Simulation summary

Sr2LaAlO5 in Pbcm
functional: HSE06
cell volume per atom: 14.4 A^3/atom

WMo3BC3 in P-6m2, no. 187
functional: r2SCAN
cell volume per atom: 10.6 A^3/atom